First-principles data

| Formula | Space group | System | Method | Remark | top zone-centre optical mode [1/cm] |
|---|---|---|---|---|---|
| Cu₄ZrTe₄ | I-42m, No. 121 | cell parameters taken from Cu₄TiTe₄ | DFT (PBEsol) | without LO-TO splitting | 266 |
| GaAl₃B₂P₆ | P3m1, No. 156 | - | r2SCAN meta-GGA | without LO-TO splitting | 760 |